Computed values

Task: estimate the mBJ result for tetragonal Ca2TiSnO6 (space group P4/mmm).
Answer: hole mass (harmonic mean over directions) 1.422 m_e

Q: What does DFT-r2SCAN give for tetragonal zirconium oxysulfide (space group P4/nmm)?
A: The hole mass (harmonic mean over directions) is 0.492 m_e.

Task: estimate the GLLB-SC result for orthorhombic HZO (space group Pmmn) (+2% biaxial strain in the (001) plane) (remark: doubtful).
Answer: hole mass (harmonic mean over directions) 1.705 m_e

Task: estimate the DFT-PBEsol result for ZnSiO3 (space group Ibam) (+1% biaxial strain in the (100) plane).
Answer: hole mass (harmonic mean over directions) 1.583 m_e, energy relative to the unstrained cell 1.369 meV/atom and mean in-plane stress, positive in tension 1.631 GPa

Q: What does PBE+D3(BJ) give for hexagonal magnesium sulfide (space group P6_3mc) (+1% biaxial strain in the (0001) plane)?
A: The hole mass (harmonic mean over directions) is 0.678 m_e, the energy relative to the unstrained cell is 1.362 meV/atom and the mean in-plane stress, positive in tension is 1.014 GPa.

Q: What does DFT-PBEsol give for trigonal Pb2MgS2Se (space group P3m1)?
A: The hole mass (harmonic mean over directions) is 0.212 m_e.

Q: What does PBE+rVV10L give for tetragonal GeSnO2 (space group P4mm)?
A: The hole mass (harmonic mean over directions) is 1.106 m_e.

Task: estimate the TASK result for CuAu-ordered AlGaN2.
Answer: hole mass (harmonic mean over directions) 0.532 m_e